Computed values

With r2SCAN on HSE06 geometries, we obtain for Ca on Al's site next to Si on Al's site in alpha-Al2O3 (R-3c) (charge +1, spin 1/2, about C1 symmetry, nucleus: Ca with 6 O at 2.06 to 2.36 Å, part of the defect, 4.07 Å from the atom with the most spin) a quadrupole coupling eQVzz/h of ⁴³Ca of -4.97 MHz and a net spin on the atom (in its Voronoi cell) of 0.015 electrons.
Calculations on the surface step Ni(CH2CHCH2)2(ads) → Ni(CH2CHCH2)(ads) + CH2CHCH2(ads) on Al/Ni-terminated NiAl(110) with a preadsorbed C2H5 coverage of 5.3 nm⁻² (supercell area of 0.94 nm²) with RPBE//rev-vdW-DF2 (remark: the layer has a lower arrangement that the search missed; the layer rearranges into a higher form than its reference, and a lower one may exist; it binds differently on the clean surface) yield an energy of the transition state less that on the clean surface, both relative to the gas of 3.12 eV.
Calculations on the band of the skeletal bend at C bonded to Mo and O (mixed with the skeletal bend at Mo bonded to five C and four Cu; the highest in wavenumber of 3 such; 3 modes per cell) at the reacting site after the step Mo(CO)6 → Mo(CO)5* + CO* on bare Cu(111) (0.9 nm² cell) with rev-vdW-DF2 (remark: such values missed their lab check in r2SCAN+rVV10; the product may have lower forms) yield a harmonic wavenumber (intensity-weighted mean) of 571 cm-1.
With r²SCAN, we obtain for a vacant In site complexed with Zn-site Al in InGaZnO4 (#10) (cation-ordered structure, In site coordinated by 6 O, average distance 2.19 Å, total magnetic moment 1 μB for q = -1 and 0 μB for q = -2) (remark: this method missed its lab check) a transition level above valence band (-1/-2) of 0.46 eV and a transition level below conduction band (-1/-2) of 1.33 eV.
With rev-vdW-DF2, we obtain for solid Co(C6H12N3S2)3 (C6H12N3S2 has SMILES CN(C)C(=S)N=C([S-])N(C)C) (molecular crystal, space group Pca21, 4 formula units per primitive cell) a lowest optical phonon wavenumber at Γ of 13 cm-1.
Calculations on Co substituting for Si at the (114)[1-10] symmetric tilt grain boundary in C11b MoSi2 (one solute atom per 0.81 nm²) with GGA-PBEsol (remark: not checked against measurements; the fracture surfaces are metastable) yield a Rice-Wang change in the work of separation per solute atom (negative if embrittling) (solute at its most stable site on either fracture surface) of 1.51 eV.
With r2SCAN+rVV10, we obtain for a rutile-type GeO2(110) slab with 3.7 HCl per nm² adsorbed on its originally bare surface (1.07 nm² supercell) (remark: from a provisional projection; sensitive to the slab's thickness) a mean Cl-Ge ICOHP (added Cl bonded to 1 Ge) of -5.48 eV and a mean Cl-Ge bond order ICOBI (added Cl bonded to 1 Ge) of 0.68.
With r2SCAN+rVV10, we obtain for a polar o-phase (Pca21) Hf0.5Zr0.5O2 (001) film with 6 layers of metal ions and vacuum on both sides (polar axis c, Hf and Zr in alternate planes, 1×2 cell, with 2 × (OH⁻ added on the positive face and H⁺ added on the negative face), doped with 1 N for O and 1 F for O per 53 Å² cell, dopants in the middle layers) (remark: not checked against measurements) a shortest distance from F to N of 3.31 Å and a mean change in the bond vectors far from the dopants of 0.03 Å.
Calculations on Zn2SnO4 (P4122), with 12.5% of Zn replaced by In (3.1 × 10^21 cm^-3) (ordered neutral dopants, site CN = 4 (O neighbors), undoped-host lattice (r2SCAN), site sym. 2, w/o SOC) with TASK on r2SCAN geometries (remark: not checked against measurements; another form is close in energy, and other methods may prefer it) yield a Fermi level above the conduction band edge (undoped host with as many electrons in jellium) of 1.843 eV.
With r2SCAN+rVV10//rev-vdW-DF2, we obtain for solid C18H45B3N6 (SMILES CC(C)N(B1NB(N(C(C)C)C(C)C)NB(N(C(C)C)C(C)C)N1)C(C)C) (molecular crystal (Cc, 2 f.u. per primitive cell)) (remark: the same calculation in rev-vdW-DF2 missed its lab check on differences between like compounds) a static sublimation energy (no vibrations) of 140.7 kJ/mol and a sublimation enthalpy at 298 K of 138.4 kJ/mol.
Calculations on the silicon dangling-bond defect with one germanium, one oxygen and one silicon neighbor close to the interface of SiO2 on Si0.5Ge0.5(001) strained to the silicon lattice constant (0.7 Å into the Si0.5Ge0.5 from interface 2, total charge 0, reaction: Si-H + HF → Si-F + H2) with HISS (remark: one path at one site in one model; not checked against measurements) yield an energy of the initial state relative to the neutral passivated site alone and HF in the gas of 0.20 eV, an energy of the transition state relative to the neutral passivated site alone and HF in the gas of 1.62 eV and a reaction energy from separated reactants to separated products of -0.89 eV.
Calculations on the Zn-O cleavage step in wet etching of In, Ga, Zn or Sn oxide (e.g. IGZO or ITO) with aqueous HF (cluster model Zn(OH)(H2O)2-OSn(OH)3) (with 3 extra explicit water molecules and 1 M etchant, route where the new group first attaches to the metal) with B3LYP-D4/C-PCM (remark: this method missed its lab check; the metal has fewer neighbors than in many solids, so may react far more easily than its film; the metal may hold too few waters; ωB97M-V's barriers on metals are below measured ones; forms with a further bridge, which can be much lower, were left out) yield a Gibbs energy rise at 25 °C (between the two points that set ωB97M-V's barrier) of 27.2 kJ/mol.
Calculations on the H-N interstitial pair in Rh (#225) (separated by 3.94 Å, 1 host atom adjacent to both, 6 Rh around H, 6 Rh around N, 108-site supercell) with PBEsol on rescaled r2SCAN geometries (remark: not checked against measurements) yield a binding energy (positive if they attract) of -0.071 eV.
Calculations on vacancy-mediated migration of Sb in Al3Sc (#221) (replacing aluminum, with an aluminum-site vacancy as its partner) with PBEsol on r2SCAN geometries (remark: not checked against measurements) yield a solute-vacancy binding energy (positive if they attract) of 0.47 eV.
Calculations on the reaction Cu(hfac)(cod)* → Cu(cod)* + hfac* on Al-terminated θ-CuAl2(001) precovered with 21.9 Cu per nm² (1.83 nm² cell, cod: 1,5-cyclooctadiene, hfac: hexafluoroacetylacetonate) with harmonic transition-state theory on RPBE//rev-vdW-DF2 (remark: the saddle has no imaginary mode on a rigid slab; the surface itself rearranges; counts from the reactant's rearranged layer; the layer is metastable; an earlier saddle may be higher; may be too fast, as any rise to the separated fragments isn't counted) yield a log10 of the reaction probability per collision from the gas (300 °C) of -10.1.
With r2SCAN+rVV10, we obtain for wurtzite ZnS with Cd on 25% of the cation sites (stress-free, one quasi-random Zn36Cd12S48 cell, lowest unconstrained path found for polarization reversal in 48 formula units) a volume per cation site (at the transition state) of 42.31 Å³, a c/a ratio (at the transition state) of 1.637 and a theoretical band gap (at the transition state) of 2.36 eV.
Calculations on the aqueous equilibrium [Co(H2O)6]²⁺ + C8H4O4²⁻ ⇌ [Co(C8H4O4)(H2O)5] + H2O (ligand, in any protonation state: phthalate) with PBE0-D3(BJ)/SMD//B3LYP-D4 with no outer waters (remark: the same calculation in ωB97M-V/SMD missed its lab check; the method's mean absolute error on like measurements is 10.0 log units) yield a log10 of the binding constant at 25 °C of 12.4.
Calculations on the second transition state in the aqueous cleavage of the Si-N bond of Si(NH2)3-N(SiH3)2 (a cluster model of silicon nitride) by H2O2 (keeping its O-O bond) (3 further explicit waters, etchant at 1 mol/L, associative path; at this point: H transfer) with B3LYP-D4/C-PCM yield a Si-N distance (bond to the leaving group) of 1.770 Å and a magnitude of the imaginary frequency of 720 cm-1.
With RPBE on rescaled r2SCAN geometries, we obtain for a freestanding 0.77-nm-diameter nanowire oriented along the [001] direction of Al3Hf (#139) (D022, Al18Hf6 per repeat unit, i.e. 24 atoms) (remark: partly reconstructed from the ideal cut; functionals differ widely on its moments; its moments gain little, and may vanish with more k-points) a largest atomic magnetic moment of 0.00 μB.
Calculations on a surface C atom (bonded to 3 H, and to F of the adsorbate; 3.1 Å above the adsorbate-free surface's top heavy atom) beside reacted XeF2 (split into Xe (with no bond to the surface), CH3F (with CH3 from the slab, with no bond to the surface) and F (on Si)) on Si(111) slab with every first-layer Si terminated by a single CH3 (adsorbate coverage of 0.87 per nm²) with r2SCAN+rVV10 (remark: other products may be lower) yield a bond length C-H of 1.09 Å and a bond length C-F (to the adsorbate) of 1.39 Å.
Calculations on a freestanding (100)-oriented antipolar Pbca ZrO2 thin film with a thickness of 6 cation layers (reference cell for hkl: 10.1 × 5.3 × 5.1 Å, adsorbate loading per face: 1 NH3 per 27 Å²) with r2SCAN on r2SCAN+rVV10 geometries (remark: not checked against measurements; the bare film is only metastable) yield an energy change from the bare film (per NH3 taken up, negative if favorable) of -1.420 eV.
With RPBE//rev-vdW-DF2, we obtain for Al(CH3)3 on the Al-terminated (110) surface of Al3Ta precovered with 5.7 I/nm² (supercell area of 1.4 nm²) (remark: the same calculation in rev-vdW-DF2 missed its lab check on clean surfaces; the layer rearranges into a higher form than its reference, and a lower one may exist; it may split as it lands) an adsorption energy (negative if bound) of 0.43 eV.
With TASK on r2SCAN geometries, we obtain for CdTe (F-43m) with As on 3.12% of the Te sites (4.5×10²⁰ cm⁻³) (periodic array of neutral dopants, at the undoped r2SCAN+rVV10 lattice, no spin-orbit coupling) (remark: not checked against measurements) a Fermi level below the valence band edge (undoped host with as many holes in rigid bands) of 0.127 eV and a density of states at the Fermi level (undoped host with as many holes in rigid bands) of 5.4e+21 per eV per cm³.
With GGA-PBEsol, we obtain for diffusion of the interstitial C along the coincidence interface of NiAl(110) with Ru(0001) (coincidence lattice with 8:15 surface cells, θ = 30°, ε(Ru) = -0.2%, -2.2%) (remark: the same calculation in r2SCAN missed its lab check; an idealized interface) a segregation energy from the same defect in bulk NiAl (negative if bound) of -2.41 eV.
Calculations on one CO molecule in amorphous As2Se3 (at one cell's bottleneck, centred 2.23 Å from the nearest atom of the undisturbed glass, closest contact C to Se 3.00 Å) with PBE0-D3(BJ) on r2SCAN+rVV10 geometries (remark: not checked against measurements; a learned potential made the glass; a lower path may be missing) yield a barrier to permeation (highest point of the easiest path through the glass, relative to the free gas) of 0.73 eV and a barrier to diffusion (highest point of the easiest path through the glass, relative to the lowest site) of 0.90 eV.
With PBEsol (partly with r2SCAN force constants) + T-matrix and Boltzmann transport, we obtain for Te-site As in ZnTe (#216) (charge state -1, free-carrier scattering neglected, defect concentration 1 × 10²⁰ cm⁻³) (remark: the same calculation in r2SCAN missed its lab check on dopants that give free carriers) a mean phonon-defect scattering rate from the mass change alone (0.5 THz) of 0.016 ns⁻¹, a mean phonon-defect scattering rate from the mass change alone (1 THz) of 0.36 ns⁻¹, a mean phonon-defect scattering rate from the mass change alone (1.5 THz) of 3.8 ns⁻¹ and a mean phonon-defect scattering rate from the mass change alone (2 THz) of 7.2 ns⁻¹.
Calculations on the band of the bend of CH bonded to two C and Ru (the 2nd highest in wavenumber of 5 such; one mode per cell) at the reacting site before the step O-Ru(C5H5)* + H2O → O-Ru(OH)* + CpH (earlier: RuCp2 binds at O-H and loses Cp as CpH) on α-cristobalite SiO2(101) with 4.9 single silanols per nm² (1.6 nm² cell) with rev-vdW-DF2 (remark: not checked against measurements) yield an infrared intensity (per cell, field normal to the surface) of 0.0 km/mol.
With RPBE ΔSCF on r2SCAN+rVV10 geometries, we obtain for a surface Ta atom (bonded to H and 10 Ta, and to Si of the adsorbate; 0.1 Å above the adsorbate-free surface's top heavy atom; Ta-Ta 2.77 to 3.61 Å, Ta-adsorbate Si 2.54 Å; one of 2 alike) beside reacted Si2H6 (split into H2Si2 (on Ta) and 4 × H (on Ta)) on adsorbate-free Ta (110) facet (adsorbate coverage of 0.81 per nm²) (remark: its lab check passed, but had no case like this; other products may be lower) a core-level Ta 4f7/2 binding energy (from the Fermi level, calibrated to one measured line) of 21.82 eV and a core-level Ta 4f7/2 binding-energy shift (relative to the substrate's own line) of 0.26 eV.
With RPBE//rev-vdW-DF2, we obtain for O2* dissociation to 2 O* on Ir(111) + 2.5 Me-amd/nm² (1.61 nm² cell, Me-amd: N,N'-dimethylacetamidinate) (remark: not checked against measurements; an adsorbed state may be short-lived) a reaction energy (each species adsorbed separately) of -1.74 eV.
With PBEsol ΔSCF on r2SCAN+rVV10 geometries, we obtain for a Cl atom (in Cl2Mo; bonded to Mo) of reacted MoCl5 (split into Cl2Mo (on Ta) and 3 × Cl (on Ta)) on bare θ-TaN(0001), ending in Ta (adsorbate coverage of 1.12 per nm²) (remark: its lab check passed, but had no case like this; the surface is metastable, as it has a lower form; other products may be lower) a core-level Cl 2p3/2 binding energy (from the Fermi level, calibrated to one measured line) of 198.00 eV.
Calculations on gas-phase ligand exchange between RuOF4 and SiH2Cl2 to form RuOClF3 and SiH2ClF with CCSD(T)//ωB97X-D3(BJ) (remark: not checked against measurements) yield a reaction enthalpy at 298 K of -93.5 kJ/mol.
With r2SCAN ΔSCF on r2SCAN+rVV10 geometries, we obtain for a surface Mo atom (bonded to 10 Mo, and to 2 C and O of the adsorbate; 0.1 Å above the adsorbate-free surface's top heavy atom) beside intact adsorbed Ru(acac)3 on adsorbate-free Mo (110) facet (adsorbate coverage of 0.65 per nm²) (remark: its lab check passed, but had no case like this; partly dissociated, with a bond stretched by over 18%; at best metastable, as a reacted form is lower) a core-level Mo 3d5/2 binding energy (from the Fermi level, calibrated to one measured line) of 227.84 eV, a core-level Mo 3d5/2 binding-energy shift (relative to the substrate's own line) of -0.05 eV, an initial-state part of the Mo 3d5/2 shift (relative to the substrate's own line) of 0.03 eV and a final-state (screening) part of the Mo 3d5/2 shift (relative to the substrate's own line) of -0.08 eV.